CaCd2ZnTe4 (space group R3m) by DFT-PBEsol -> orientationally averaged effective hole mass (harmonic average) 0.370 m_0
In2BP3 (space group I-4m2), [001] axis strained uniaxially by -3% by DFT-PBEsol -> cell volume per atom 20 A^3/atom
Sn2P2Te5 (space group P-3m1) by DFT-HSE06 -> calculated Eg (direct) 0.196 eV
Hf2WPt (space group Fm-3m) by WC -> DOS near EF (about ±0.2 eV) 0.288 states/eV per atom, average Fermi velocity 4.256 10⁵ m/s